| Compound | Symmetry | Case | Functional | Remark | Energy of substitution [eV] |
|---|---|---|---|---|---|
| Ge$_{3}$As$_{4}$ | I$\bar{4}$3d | Al$_{Ge}$, 1 in 12 | r2SCAN | - | -0.6 |
| Sn$_{5}$SiC$_{6}$ | P31m | N$_{C}$ (site 3 of 3), 1 in 18 | SevenNet-0 (machine-learned potential) | - | -1.4 |
| MgZnO$_{2}$ | R$\bar{3}$m | Cl$_{O}$, under +2.4% of biaxial strain in the (0001) plane ({111} on the underlying cubic axes), 1 in 14 | WC | - | 4.8 |
| TiMoSSe$_{3}$ | P3m1 | Sb$_{Se}$ (site 1 of 3), 1 in 12 | LDA | doubtful: it includes the strain energy of another functional's geometry | 1.5 |